DFT results

| crystal | system | functional | remark | distance from H to Ga (the nearest Ga among the neighbors of H and of its starting site) [Å] | distance from H to Ga (the 2nd nearest Ga among the neighbors of H and of its starting site) [Å] | distance from H to Ga (the 3rd nearest Ga among the neighbors of H and of its starting site) [Å] | distance from H to Ga (the 4th nearest Ga among the neighbors of H and of its starting site) [Å] | distance from H to Sb (the 2 nearest Sb among the neighbors of H and of its starting site) [Å] |
|---|---|---|---|---|---|---|---|---|
| gallium(III) antimonide (GaSb) | H(Sb), charge-neutral defect, H relaxed from the lattice site to an interstitial-like position next to a vacancy | GGA-PBEsol | its small supercell probably lowers the symmetry; from a small supercell, whose images affect the defect strongly | 1.61 | 2.81 | 2.82 | 3.43 | 3.50 |